Computed values

unsupported (100) nanosheet comprising 8 cationic layers of c-HfO2 (Fm-3m), bare, held to its symmetry by HSE06 on r²SCAN+rVV10 geometries (remark: not checked against measurements) => energy of the crystal that it was cut from relative to the bulk monoclinic (P21/c) phase 237.2 meV per cation
free-standing (011) slab of polar orthorhombic (Pca21) ZrO2 with 8 cation layers, polar axis c, with 3 × (O replaced by NH) on each face per 38 Å² cell by one-shot HSE06 on r²SCAN+rVV10 orbitals and geometries (remark: not checked against measurements) => energy of the crystal that it was cut from relative to the bulk monoclinic (P21/c) phase 62.4 meV per cation
unsupported (100) nanosheet comprising 8 cationic layers of t-Hf0.5Zr0.5O2 (P42/nmc), indexed on a 3.6 × 3.6 × 5.2 Å cell, Hf and Zr in alternate planes, bare by HSE06 on r²SCAN+rVV10 geometries (remark: not checked against measurements) => energy of the crystal that it was cut from relative to the bulk monoclinic (P21/c) phase 124.3 meV per cation